DFT results

HSE06 hybrid DFT gives pyrochlore In2Si2O7 a theoretical max. energy gap near EF of 3.710 eV and a theoretical energy gap between occupied and unoccupied states of 3.710 eV. r2SCAN+D3(BJ) gives a sheet of InBiS (C2/m) (1 layer) an electron affinity (EA) of 3.4 eV. r2SCAN meta-GGA gives a neutral Ba vacancy (next to 9 Ba, 2 In and 2 Mg) in orthorhombic Ba6Mg2In (Fmmm) (supercell size: 27 atoms) a mean outward relaxation of the nearest neighbours around the defect of -0.018 Å and a maximum host-atom displacement of 0.638 Å. PET-OMat-S (machine-learned potential) gives tetragonal MgAl2GeN4 (I-42m) an elastic modulus C44 of 152.1 GPa, a Poisson's ratio (Voigt–Reuss–Hill average) of 0.250, a polycrystalline longitudinal sound velocity of 8.965 km s⁻¹, a vt (polycrystal) of 5.174 km s⁻¹ and a Debye temperature from elastic wave velocities of 761.6 K. HSE06 hybrid DFT predicts that a thin (100)-oriented layer of Au3Sn4 (thickness: approx. 8 Å, indexing: ordered cell, substitution: In for outermost Sn) has a theoretical bandgap energy of 0.0 eV. DFT (PBEsol) gives a Zn substitutional on Cu (site 3 of 3) in rhombohedral PdCu6 (R-3m) (1 of 24 replaced) a substitutional energy of -0.4 eV. r2SCAN meta-GGA predicts that the (100) surface of Y3Sc2InN6 (C2/m) (10.0 Å film) has an electron affinity (EA) of 2.1 eV. r2SCAN meta-GGA gives a neutral Mg vacancy in orthorhombic Ba2MgP2 (Ibam) (supercell size: 30 atoms) a mean outward relaxation of the nearest neighbours around the defect of 0.190 Å and a maximum host-atom displacement of 0.519 Å. r2SCAN meta-GGA predicts that the (100) surface of CaLa2ThN4 (I4/mmm) (5.1 Å film) has an electron affinity (EA) of 1.4 eV. vdW-DF-C09 predicts that a neutral interstitial O atom in rhombohedral Sn3Se4 (R-3m) (supercell size: 28 atoms) has an electronic DOS in a window of about ±0.4 eV centered on the Fermi energy of 0.376 states/eV per atom. r2SCAN+rVV10 predicts that the neutral Te self-interstitial in monoclinic BaCuCrTe3 (P2_1/m) (supercell size: 24 atoms) has a net spin magnetisation per cell of 12 μ_B and a largest local magnetic moment (spin contribution) of 3.360 μ_B. r2SCAN+D4 gives the (10-11) facet of rhombohedral Ag7In6 (R-3m) (4.8 Å thick film) a surface energy γ of 0.8 J/m². HSE06 hybrid DFT predicts that a neutral In vacancy in trigonal Ca3PdIn3Ge2 (P31m) (27-atom supercell, elemental reference states) (remark: doubtful: it includes the strain energy of another functional's geometry) has a defect formation enthalpy ΔHf of 1.6 eV. HSE06 hybrid DFT gives the (100) surface of La2AgSn2 (P4/mbm) (7.6 Å film) an electronic DOS in a window of about ±0.2 eV centered on the Fermi energy of 0.595 states/eV per atom. HSE12s gives a neutral Zr-on-Ba antisite defect in monoclinic Ba2LaZrO6 (C2/m) (supercell size: 30 atoms) an electronic DOS in a window of about ±0.4 eV centered on the Fermi energy of 0.508 states/eV per atom. DFT (PBEsol) predicts that monoclinic Al6N2P3As (Cm) has a formation energy per atom of -0.6 eV/atom. EAM (force field) gives the (100) surface of Ag3Al (C2/m) (10.0 Å film) a surface energy γ of 1.0 J/m². SCAN+rVV10 gives the (001) facet of tetragonal RuNbO4 (P-42_1m) (11.5 Å thick film) a theoretical bandgap energy of 0.0 eV. DFT (PBEsol) gives a neutral interstitial B atom in orthorhombic FeCo5Al6 (Cmmm) (supercell size: 36 atoms) an electronic DOS in a window of about ±0.4 eV centered on the Fermi energy of 0.420 states/eV per atom. vdW-DF3-opt2 gives Zr4Zn2S (C2/m) (remark: doubtful: it includes the strain energy of another functional's geometry) a formation energy per atom of -0.7 eV/atom. HSE06 hybrid DFT gives the (100) facet of tetragonal LuZnSn2 (P4/nmm) (6.4 Å thick film) a theoretical bandgap energy of 0.0 eV. optB88-vdW gives TiTaNbMo6 (Fmm2) an electronic DOS in a window of about ±0.2 eV centered on the Fermi energy of 0.662 states/eV per atom. DFT (PBEsol) predicts that tetragonal FeRhPd (P4/nmm) has an a-axis lattice constant of 2.685 Å, a c of 11.02 Å, a ρ of 11.09 g/cm3, a mean nearest-neighbour (NN) spacing of 2.586 Å and a minimum distance between any two atoms of 2.575 Å. HSE06 hybrid DFT predicts that the (100) facet of tetragonal Cd5OS4 (I-4m2) (4.1 Å thick film) has a mean nearest-neighbour (NN) spacing of 2.355 Å and a minimum distance between any two atoms of 2.090 Å. PET-MAD-S 1.6 (machine-learned potential) gives triclinic Li2Si3GeAs6 (P1) a shear modulus (VRH average) of 28.15 GPa, an aggregate Young's modulus Y (VRH) of 71.22 GPa, a highest Γ-point phonon frequency of the simulation cell of 427.2 cm⁻¹, an excess enthalpy over a mechanical mixture of Imm2 LiGe2As3 and Imm2 LiSi2As3 of -1.383 meV per atom, a Poisson's ratio (Voigt–Reuss–Hill average) of 0.265 and a polycrystalline longitudinal sound velocity of 4.743 km s⁻¹. HSE06 hybrid DFT gives the (100) facet of orthorhombic LiFeO3 (Pnna) (7.1 Å thick film) (remark: not the ground state; doubtful: it includes the strain energy of another functional's geometry) a surface energy γ of 1.0 J/m². SevenNet-0 (machine-learned potential) gives monoclinic CoNi3Cu6 (C2) a shear modulus (VRH average) of 45.01 GPa, an aggregate Young's modulus Y (VRH) of 122.8 GPa, a highest Γ-point phonon frequency of the simulation cell of 245.9 cm⁻¹, an excess enthalpy over a mechanical mixture of Immm Co2Cu3 and Immm Ni2Cu3 of 16.16 meV per atom, a Poisson's ratio (Voigt–Reuss–Hill average) of 0.364 and a polycrystalline longitudinal sound velocity of 4.831 km s⁻¹. r2SCAN+D3(BJ) predicts that monoclinic Pt2PdTe4Se2 (Cm) has an electronic DOS in a window of about ±0.4 eV centered on the Fermi energy of 0.338 states/eV per atom and an excess enthalpy over a mechanical mixture of P-31m Pt2PdTe6 and P-31m Pt2PdSe6 of 12.07 meV per atom. r2SCAN meta-GGA predicts that a Li substitutional on Si in low quartz (SiO2) (Li doping level: 4.17%) has a net spin magnetisation per cell of 3 μ_B and a largest local magnetic moment (spin contribution) of 0.672 μ_B. HSE06 hybrid DFT predicts that the (10-10) facet of hexagonal Mg2Ga (P6_3/mmc) (10.8 Å thick film) (remark: doubtful) has an electronic DOS in a window of about ±0.2 eV centered on the Fermi energy of 0.275 states/eV per atom. SG4 gives a neutral interstitial B atom in rhombohedral Ca2Rh3As (R-3m) (24-atom supercell, elemental reference states) (remark: doubtful: it includes the strain energy of another functional's geometry) a defect formation enthalpy ΔHf of 1.3 eV. vdW-DF-C09 predicts that a neutral In vacancy in orthorhombic In2GaAl4P7 (Imm2) (supercell size: 28 atoms) (remark: doubtful) has a net spin magnetisation per cell of 0.998 μ_B.